Computed values

Task: estimate the PBEsol result for BaCaPdO4 (P2/m).
Answer: conduction-band effective mass 1.77 m₀

Q: What does r2SCAN give for Hg4SiGe3Te4 (P3m1)?
A: The volume per atom is 28 Å³ per atom.